Simulation summary

With r2SCAN, we obtain for rubidium cesium gold phosphide (RbCsAu4P2) in F222 an onset of strong absorption (10 per μm) of 1.701 eV, a reflectance at 589 nm of 40.09 %, a refractive index at 589 nm of 3.720, a refractive index at 193 nm of 1.548 and an extinction coefficient at 193 nm of 1.114.
With PBEsol, we obtain for ordered PbSe0.5Te0.5 in I4_1/amd an onset of strong absorption (10 per μm) of 1.150 eV, a reflectance at 589 nm of 69.45 %, a refractive index at 589 nm of 5.706, an extinction coefficient at 589 nm of 5.453, a refractive index at 193 nm of 1.427 and an extinction coefficient at 193 nm of 1.616.
Calculations on LaAgSeSO8 in P3m1 with ωB97X yield an onset of strong absorption (10 per μm) of 10.67 eV, a reflectance at 589 nm of 4.241 %, a refractive index at 589 nm of 1.519, an extinction coefficient at 589 nm of 0.000, a refractive index at 193 nm of 1.583 and an extinction coefficient at 193 nm of 0.000.
Calculations on KAlSe2 in C2/c with r2SCAN yield an onset of strong absorption (10 per μm) of 4.341 eV, a reflectance at 589 nm of 13.22 %, a refractive index at 589 nm of 2.143, an extinction coefficient at 589 nm of 0.000, a refractive index at 193 nm of 2.561 and an extinction coefficient at 193 nm of 1.633.
With r2SCAN, we obtain for Mg2Ga4SnGeN8 in Amm2 an onset of strong absorption (10 per μm) of 3.392 eV, a reflectance at 589 nm of 18.68 %, a refractive index at 589 nm of 2.509, an extinction coefficient at 589 nm of 0.167, a refractive index at 193 nm of 2.523 and an extinction coefficient at 193 nm of 1.222.
With PBEsol, we obtain for ZrAuIn in F-43m an onset of strong absorption (10 per μm) of 1.125 eV, a reflectance at 589 nm of 56.22 %, a refractive index at 589 nm of 4.922, an extinction coefficient at 589 nm of 3.147 and an extinction coefficient at 193 nm of 2.219.
With HSEsol, we obtain for Li5AgV2S6Se2 in Cm an onset of strong absorption (10 per μm) of 2.887 eV, a reflectance at 589 nm of 15.17 %, a refractive index at 589 nm of 2.276, an extinction coefficient at 589 nm of 0.000, a refractive index at 193 nm of 1.383 and an extinction coefficient at 193 nm of 1.255.
Calculations on Ga2B3P5 in Cm with r2SCAN yield an onset of strong absorption (10 per μm) of 3.256 eV, a reflectance at 589 nm of 30.03 %, a refractive index at 589 nm of 3.425, an extinction coefficient at 589 nm of 0.029, a refractive index at 193 nm of 2.326 and an extinction coefficient at 193 nm of 3.444.